Calculations on Mo solute at the Σ3 (112)[1-10] STGB in fcc Ir (one solute atom per 0.72 nm²) with GGA-PBEsol (remark: the same calculation in r2SCAN missed its lab check) yield a segregation energy at the most stable site, relative to a substitutional site in bulk Ir (negative = favorable segregation) of 0.08 eV.